crystal & symmetry & system & functional & remark & DOS within ~0.2 eV of E_F [states/eV per atom] \\
\hline
Cu3Ru2 & No. 166 & (0001)-plane biaxial strain: -1.5% & PBE & - & 0.764 \\
CSiV2 & No. 166 & - & PW91 & doubtful: the average over energy may be far from the value at the Fermi level itself, and can even change the other way & 0.991 \\